According to r²SCAN + SOC, CB electrons in InSbTe$_{2}$ (space group R3m, #160) (remark: The undoped crystal's own electrons and holes change the coefficient by 10 μV/K or more up to 10²⁰ per cm³ at 300 K, up to 10²⁰ at 600 K and up to 10²⁰ at 900 K, and the second set's often at heavier doping and lower temperature too. Those values, of which some even have their sign reversed, hang on the overlap, and on giving electrons and holes the same relaxation time. r2SCAN can close a real gap. HSE06 gives these bands no gap) has a Seebeck coefficient at 600 K (doping 1e+18 per cm³) of 12 μV/K, a Seebeck coefficient at 600 K (doping 1e+19 per cm³) of 6 μV/K, a Seebeck coefficient at 600 K (doping 1e+20 per cm³) of -57 μV/K and a Seebeck coefficient at 600 K (doping 1e+21 per cm³) of -78 μV/K. According to HSE06 + SOC, hole carriers in GaVO$_{4}$ (gallium vanadate) (space group Cmcm, #63) has a Seebeck coefficient at 600 K (doping 1e+18 per cm³) of 685 μV/K, a Seebeck coefficient at 600 K (doping 1e+19 per cm³) of 487 μV/K, a Seebeck coefficient at 600 K (doping 1e+20 per cm³) of 294 μV/K and a Seebeck coefficient at 600 K (doping 1e+21 per cm³) of 138 μV/K. At the HSE06 + SOC level, hole carriers in Sr$_{4}$SnO$_{6}$ (space group R-3c, #167) (remark: The holes are so heavy that they may hop rather than move in bands, which the calculation assumes) shows a Seebeck coefficient at 600 K (doping 1e+18 per cm³) of 865 μV/K, a Seebeck coefficient at 600 K (doping 1e+19 per cm³) of 667 μV/K, a Seebeck coefficient at 600 K (doping 1e+20 per cm³) of 468 μV/K and a Seebeck coefficient at 600 K (doping 1e+21 per cm³) of 270 μV/K. According to r²SCAN + SOC, CB electrons in Li$_{6}$UO$_{6}$ (hexalithium uranate) (space group R-3m, #166) (remark: The electrons are so heavy that they may hop rather than move in bands, which the calculation assumes) has a Seebeck coefficient at 600 K (doping 1e+18 per cm³) of -814 μV/K, a Seebeck coefficient at 600 K (doping 1e+19 per cm³) of -615 μV/K, a Seebeck coefficient at 600 K (doping 1e+20 per cm³) of -416 μV/K and a Seebeck coefficient at 600 K (doping 1e+21 per cm³) of -212 μV/K.